First-principles data

When Lu2SiSe in P4/mmm is calculated with HISS+SOC, the density of states within about 0.2 eV of the Fermi energy is 0.126 states/eV per atom.
We ran r²SCAN+SOC on In2AlN2Sb in #156 (remark: doubtful) and found that its density of states within about 0.2 eV of the Fermi energy is 0.233 states/eV per atom.
When rock-salt TaC (shear strain of +0.75% between the [001] and [110] directions) is calculated with HSE12s, the density of states within about 0.2 eV of the Fermi energy is 0.256 states/eV per atom, the average Fermi velocity is 11.71 10⁵ m/s, the strain energy is 0.413 meV atom⁻¹ and the tangential stress is 1.651 GPa.
We ran r²SCAN-L on 1T-PdSe2 (under 15 GPa pressure) and found that its density of states within about 0.2 eV of the Fermi energy is 0.423 states/eV per atom and its average Fermi velocity is 5.955 10⁵ m/s.
When NiAl4Sn in #123 is calculated with HSE, the density of states within about 0.2 eV of the Fermi energy is 0.286 states/eV per atom.
We ran HSE on W8NbMo in P-1 (-4.5% biaxial strain in the (001) plane) and found that its density of states within about 0.2 eV of the Fermi energy is 0.346 states/eV per atom, its strain energy is 118.4 meV atom⁻¹ and its average in-plane normal stress (+ tensile, − compressive) is -28.09 GPa.
We ran GGA-PBEsol on YTiSb in #129 and found that its density of states within about 0.2 eV of the Fermi energy is 0.999 states/eV per atom, its GH is 47.54 GPa, its VRH-averaged elastic modulus E is 122.0 GPa, its elastic constant C11 is 128.6 GPa, its elastic constant C12 is 82.71 GPa and its elastic constant C13 is 64.35 GPa.
We ran r²SCAN on Sr2PtPd in #225 and found that its density of states within about 0.2 eV of the Fermi energy is 0.142 states/eV per atom, its GH is 24.44 GPa, its VRH-averaged elastic modulus E is 63.93 GPa, its elastic constant C11 is 88.35 GPa, its elastic constant C12 is 39.06 GPa and its elastic constant C44 is 24.30 GPa.